First-principles data

Co7Ag [Fm-3m] by r2SCAN meta-GGA → mass per unit volume 9.257 g cm⁻³, average nearest-neighbor distance 2.546 Å, a 7.201 Å, mean bond length between the Co site and its 12 nearest neighbours 2.546 Å
Cd6SSe2Te3 [Pm, monoclinic] by DFT (PBEsol) → mass per unit volume 5.671 g cm⁻³, average nearest-neighbor distance 2.645 Å, a 7.639 Å, cell parameter along the b axis 4.424 Å, c 10.81 Å, lattice angle β of the conventional cell 90.30 deg
CoNi3Fe4 [R3m, rhombohedral] by r2SCAN meta-GGA → mass per unit volume 8.433 g cm⁻³, average nearest-neighbor distance 2.494 Å, a 2.519 Å, c 49.26 Å, mean bond length between the Fe site and its 12 nearest neighbours 2.523 Å
Ta5Cr [P-3m1, trigonal] by r2SCAN meta-GGA → mass per unit volume 15.56 g cm⁻³, average nearest-neighbor distance 2.777 Å, a 4.572 Å, c 5.642 Å, mean bond length between the Cr site and its 8 nearest neighbours 2.785 Å
Au2BiSe [R-3m, rhombohedral] by DFT (PBEsol) → mass per unit volume 12.72 g cm⁻³, average nearest-neighbor distance 2.776 Å, a 4.025 Å, c 19.04 Å, mean bond length between the Bi site and its 6 nearest neighbours 2.897 Å
Mn2Pd4InAs [R-3m] by r2SCAN meta-GGA → mass per unit volume 9.560 g cm⁻³, average nearest-neighbor distance 2.684 Å, a 4.471 Å, c 21.83 Å, mean bond length between the As site and its 8 nearest neighbours 2.697 Å
HgMg3S3Te [R3m, rhombohedral] by r2SCAN meta-GGA → mass per unit volume 4.023 g cm⁻³, average nearest-neighbor distance 2.516 Å, a 4.161 Å, c 41.07 Å, mean bond length between the Mg site and its 4 nearest neighbours 2.518 Å
Sc4Ru3Pd [Cmmm, orthorhombic] by r2SCAN meta-GGA → mass per unit volume 7.333 g cm⁻³, average nearest-neighbor distance 2.763 Å
Ba3CaGe2O9 [P-3m1, trigonal] by r2SCAN meta-GGA → mass per unit volume 6.009 g cm⁻³, average nearest-neighbor distance 2.112 Å, a 5.759 Å, c 7.132 Å, mean bond length between the Ge site and its 6 nearest neighbours 1.934 Å
MnFe4Pd4Ni [P4mm, tetragonal] by DFT (PBEsol) → mass per unit volume 9.830 g cm⁻³, average nearest-neighbor distance 2.596 Å, a 2.662 Å, c 18.18 Å, mean bond length between the Pd site and its 12 nearest neighbours 2.654 Å
Pt3PdCo4 [P4mm, tetragonal] by DFT (PBEsol) → mass per unit volume 15.02 g cm⁻³, average nearest-neighbor distance 2.552 Å, a 2.660 Å, c 14.50 Å, mean bond length between the Co site and its 12 nearest neighbours 2.595 Å
Ba4Zn6TlInSn8 [I-42m, tetragonal] by r2SCAN meta-GGA → mass per unit volume 6.773 g cm⁻³, average nearest-neighbor distance 2.952 Å, a 6.907 Å, c 22.72 Å, mean bond length between the In site and its 4 nearest neighbours 2.881 Å